r2SCAN+D3(BJ) gives AlB2 in P6/mmm a density of states within about 0.2 eV of the Fermi level of 0.113 states/eV per atom.
r2SCAN predicts that Fe2CoPtNi2 in P4mm (-2.4% (110) biaxial strain, out-of-plane dimension fixed) has a density of states within about 0.2 eV of the Fermi level of 0.788 states/eV per atom, a spin polarisation near the Fermi level of -63.25 %, a largest spin moment on one atom of 2.988 μB, an energy relative to the unstrained cell of 19.71 meV/atom and a mean in-plane stress, positive in tension of -11.83 GPa.
PBEsol gives CuNi4AlP in P4/mmm a density of states within about 0.2 eV of the Fermi level of 0.496 states/eV per atom, a shear modulus (Hill average) of 81.97 GPa, a Young's modulus (Hill average) of 215.9 GPa, an elastic constant C11 of 285.1 GPa, an elastic constant C12 of 155.7 GPa and an elastic constant C13 of 149.4 GPa.
r2SCAN+SOC predicts that SrScIn in P4/nmm has a density of states within about 0.2 eV of the Fermi level of 0.319 states/eV per atom.
HSE06 predicts that IrGa2 in Immm (on the lattice of IrAl2) has a density of states within about 0.2 eV of the Fermi level of 0.132 states/eV per atom.
r2SCAN+rVV10 predicts that Ir2CuZn in P4mm (+1.5% uniaxial strain along [100], other dimensions held) has a density of states within about 0.2 eV of the Fermi level of 0.712 states/eV per atom, a mean Fermi velocity of 3.664 10⁵ m/s, an energy relative to the unstrained cell of 3.954 meV/atom and a uniaxial stress, positive in tension of 6.040 GPa.
optB88-vdW predicts that HfHgSe2 in R-3m (on the lattice of HfHgS2) has a density of states within about 0.2 eV of the Fermi level of 0.110 states/eV per atom.
r2SCAN gives BeSiB in F-43m a density of states within about 0.2 eV of the Fermi level of 0.339 states/eV per atom, a mean Fermi velocity of 10.33 10⁵ m/s, a Drude plasma energy (mean over directions) of 10.27 eV and a resistivity times mean free path, ρλ (mean over directions) of 5.227 10⁻¹⁶ Ω m².
HSE06 gives FrAgCuPo2 in I-4m2 a density of states within about 0.2 eV of the Fermi level of 0.327 states/eV per atom.
r2SCAN gives Y4CSeS2 in P2/m a density of states within about 0.2 eV of the Fermi level of 0.275 states/eV per atom.
HSE06 predicts that BaMgAu2Ga in I-4m2 has a density of states within about 0.2 eV of the Fermi level of 0.410 states/eV per atom.
LDA predicts that LuHfN in P-6m2 (on the lattice of ScHfN) has a density of states within about 0.2 eV of the Fermi level of 0.355 states/eV per atom.
LDA predicts that V2Ni in Fmmm has a density of states within about 0.2 eV of the Fermi level of 1.001 states/eV per atom and a mean Fermi velocity of 3.348 10⁵ m/s.
PBEsol predicts that ZrNbC2 in R-3m has a density of states within about 0.2 eV of the Fermi level of 0.314 states/eV per atom, a mean Fermi velocity of 6.369 10⁵ m/s, a Drude plasma energy (mean over directions) of 5.551 eV, a Drude plasma energy (in the basal plane) of 5.428 eV, a Drude plasma energy (along c) of 5.790 eV and a resistivity times mean free path, ρλ (mean over directions) of 10.93 10⁻¹⁶ Ω m².
PBEsol predicts that In4GaPSb4 in R3m has a density of states within about 0.2 eV of the Fermi level of 0.092 states/eV per atom.
HSE06 predicts that MgTiAuZn in F-43m has a density of states within about 0.2 eV of the Fermi level of 0.393 states/eV per atom, a mean Fermi velocity of 5.233 10⁵ m/s, a shear modulus (Hill average) of 45.88 GPa, a Young's modulus (Hill average) of 120.6 GPa, an elastic constant C11 of 138.8 GPa and an elastic constant C12 of 93.11 GPa.
SOGGA gives W2RhAl in I4/mmm (keeping the W2RhCo lattice) a density of states within about 0.2 eV of the Fermi level of 0.667 states/eV per atom and a mean Fermi velocity of 4.297 10⁵ m/s.
LDA gives ordered ZnS0.75Se0.25 in I4/mmm a density of states within about 0.2 eV of the Fermi level of 0.305 states/eV per atom.
vdW-DF-C09 gives YRuGa5 in P4/mmm a density of states within about 0.2 eV of the Fermi level of 0.339 states/eV per atom.
optB86b-vdW predicts that Sb4AlN5 in R3m (on the lattice of In4AlN5) has a density of states within about 0.2 eV of the Fermi level of 0.342 states/eV per atom.
r2SCAN predicts that TiSTe in P-3m1 (-3% biaxial strain in the (0001) plane) has a density of states within about 0.2 eV of the Fermi level of 0.435 states/eV per atom.
LDA gives VW in Amm2 (on the lattice of TiW) (remark: doubtful) a density of states within about 0.2 eV of the Fermi level of 1.094 states/eV per atom.
r2SCAN+SOC gives SrYAl4 in I-4m2 a density of states within about 0.2 eV of the Fermi level of 0.619 states/eV per atom.
BLYP gives ordered Ba0.5Sr0.5F in R-3m (+3% (0001) biaxial strain, out-of-plane dimension fixed) a density of states within about 0.2 eV of the Fermi level of 0.241 states/eV per atom, a mean Fermi velocity of 2.996 10⁵ m/s, an energy relative to the unstrained cell of 12.79 meV/atom and a mean in-plane stress, positive in tension of 2.215 GPa.